Simulation summary

Q: What does binary-encounter-Bethe (BEB) theory on G0W0 levels//ωB97X-D3(BJ) give for gaseous Si(vinyl)2 (name: divinylsilicon) (remark: not checked against measurements)?
A: The total electron-impact ionization cross section at 10 eV is 0.454 Å², the total electron-impact ionization cross section at 12 eV is 1.47 Å², the total electron-impact ionization cross section at 15 eV is 3.35 Å², the total electron-impact ionization cross section at 20 eV is 6.60 Å², the total electron-impact ionization cross section at 30 eV is 11.1 Å² and the total electron-impact ionization cross section at 50 eV is 14.1 Å².

Task: estimate the binary-encounter-Bethe (BEB) theory on G0W0 levels//ωB97X-D3(BJ) result for gaseous BiI (name: bismuth monoiodide) (remark: not checked against measurements).
Answer: total electron-impact ionization cross section at 10 eV 0.752 Å², total electron-impact ionization cross section at 12 eV 2.43 Å², total electron-impact ionization cross section at 15 eV 4.83 Å², total electron-impact ionization cross section at 20 eV 7.55 Å², total electron-impact ionization cross section at 30 eV 10.4 Å² and total electron-impact ionization cross section at 50 eV 11.4 Å²

Task: estimate the binary-encounter-Bethe (BEB) theory on G0W0 levels//ωB97X-D3(BJ) result for gaseous Si(NMe2)3(OH) (name: tris(dimethylamino)(hydroxy)silane) (remark: not checked against measurements).
Answer: total electron-impact ionization cross section at 10 eV 0.708 Å², total electron-impact ionization cross section at 12 eV 1.69 Å², total electron-impact ionization cross section at 15 eV 4.36 Å², total electron-impact ionization cross section at 20 eV 11.0 Å², total electron-impact ionization cross section at 30 eV 20.9 Å² and total electron-impact ionization cross section at 50 eV 29.2 Å²

Q: What does binary-encounter-Bethe (BEB) theory on G0W0 levels//ωB97X-D3(BJ) give for gaseous Pt(CO)2(CNMe) (name: dicarbonyl(methyl isocyanide)platinum) (remark: not checked against measurements)?
A: The total electron-impact ionization cross section at 10 eV is 0.763 Å², the total electron-impact ionization cross section at 12 eV is 2.01 Å², the total electron-impact ionization cross section at 15 eV is 3.84 Å², the total electron-impact ionization cross section at 20 eV is 7.81 Å², the total electron-impact ionization cross section at 30 eV is 13.8 Å² and the total electron-impact ionization cross section at 50 eV is 19.0 Å².

Q: What does binary-encounter-Bethe (BEB) theory on G0W0 levels//ωB97X-D3(BJ) give for gaseous SnCp(OH) (name: (cyclopentadienyl)(hydroxo)tin) (remark: not checked against measurements)?
A: The total electron-impact ionization cross section at 10 eV is 0.625 Å², the total electron-impact ionization cross section at 12 eV is 1.80 Å², the total electron-impact ionization cross section at 15 eV is 4.08 Å², the total electron-impact ionization cross section at 20 eV is 8.12 Å², the total electron-impact ionization cross section at 30 eV is 13.7 Å² and the total electron-impact ionization cross section at 50 eV is 18.0 Å².

Task: estimate the binary-encounter-Bethe (BEB) theory on Hartree-Fock orbitals with an ωB97M-V threshold result for gaseous IrI(CO) (name: carbonyliodoiridium) (remark: not checked against measurements; a ground state's spin is unsure).
Answer: total electron-impact ionization cross section at 10 eV 0.438 Å² and total electron-impact ionization cross section at 12 eV 1.50 Å²

Q: What does binary-encounter-Bethe (BEB) theory on G0W0 levels//ωB97X-D3(BJ) give for gaseous PH2Ph (name: phenylphosphine) (remark: not checked against measurements)?
A: The total electron-impact ionization cross section at 10 eV is 0.247 Å², the total electron-impact ionization cross section at 12 eV is 1.29 Å², the total electron-impact ionization cross section at 15 eV is 3.50 Å², the total electron-impact ionization cross section at 20 eV is 7.62 Å², the total electron-impact ionization cross section at 30 eV is 13.5 Å² and the total electron-impact ionization cross section at 50 eV is 17.8 Å².

Task: estimate the binary-encounter-Bethe (BEB) theory on G0W0 levels//ωB97X-D3(BJ) result for gaseous Hacac (name: acetylacetone (enol)) (remark: not checked against measurements).
Answer: total electron-impact ionization cross section at 10 eV 0.108 Å², total electron-impact ionization cross section at 12 eV 0.556 Å², total electron-impact ionization cross section at 15 eV 1.58 Å², total electron-impact ionization cross section at 20 eV 4.75 Å², total electron-impact ionization cross section at 30 eV 9.80 Å² and total electron-impact ionization cross section at 50 eV 14.4 Å²

Q: What does binary-encounter-Bethe (BEB) theory on G0W0 levels//ωB97X-D3(BJ) give for gaseous GaMeF (name: fluoro(methyl)gallium) (remark: not checked against measurements)?
A: The total electron-impact ionization cross section at 10 eV is 0.157 Å², the total electron-impact ionization cross section at 12 eV is 0.361 Å², the total electron-impact ionization cross section at 15 eV is 0.901 Å², the total electron-impact ionization cross section at 20 eV is 2.48 Å², the total electron-impact ionization cross section at 30 eV is 4.72 Å² and the total electron-impact ionization cross section at 50 eV is 6.79 Å².

Q: What does binary-encounter-Bethe (BEB) theory on G0W0 levels//ωB97X-D3(BJ) give for gaseous B(NH2)(NHtBu)2 (name: aminobis(tert-butylamino)borane) (remark: not checked against measurements)?
A: The total electron-impact ionization cross section at 10 eV is 0.502 Å², the total electron-impact ionization cross section at 12 eV is 1.34 Å², the total electron-impact ionization cross section at 15 eV is 4.51 Å², the total electron-impact ionization cross section at 20 eV is 12.0 Å², the total electron-impact ionization cross section at 30 eV is 22.9 Å² and the total electron-impact ionization cross section at 50 eV is 31.8 Å².

Q: What does binary-encounter-Bethe (BEB) theory on G0W0 levels//ωB97X-D3(BJ) give for gaseous C2F3Br (name: bromotrifluoroethylene) (remark: not checked against measurements)?
A: The total electron-impact ionization cross section at 10 eV is 0.00230 Å², the total electron-impact ionization cross section at 12 eV is 0.226 Å², the total electron-impact ionization cross section at 15 eV is 1.04 Å², the total electron-impact ionization cross section at 20 eV is 2.72 Å², the total electron-impact ionization cross section at 30 eV is 5.88 Å² and the total electron-impact ionization cross section at 50 eV is 9.03 Å².

Q: What does binary-encounter-Bethe (BEB) theory on Hartree-Fock orbitals with an ωB97M-V threshold give for gaseous BCl2(dmae) (name: dichloro(2-dimethylaminoethoxy)borane) (remark: not checked against measurements)?
A: The total electron-impact ionization cross section at 10 eV is 0.0235 Å².